Computed values

## Pt<sub>3</sub>Au<sub>2</sub>, slab model of the (0001) surface, about 12 Å thick ({111} on the underlying cubic axes), with Cu for the outermost Pt
r2SCAN meta-GGA results
workfunction: 4.74 eV

## TiNb<sub>2</sub>(001) in I4/mmm, 9.6 Å film
DFT (PBEsol) results
workfunction: 3.84 eV

## TiNbO<sub>4</sub>(100) in Pmma, 7.8 Å film
r2SCAN+D3(BJ) results
workfunction: 3.94 eV

## MgZrIrAl in F-43m, (110) surface, 6.8 Å film
HSEsol results
workfunction: 3.85 eV

## Nb2ZnAl3 in P63/mmc, (10-10) surface, 8.9 Å film
r2SCAN meta-GGA results
workfunction: 4.22 eV

## BaScP in P4/nmm, (100) surface, 10.5 Å film
DFT (PBEsol) results
workfunction: 2.90 eV

## MoIr<sub>2</sub>(001) in Cmcm, 10.9 Å film
DFT-LDA results
workfunction: 5.04 eV

## ZrTaC<sub>2</sub>, slab model of the (010) surface, about 9 Å thick
GAM results
workfunction: 3.37 eV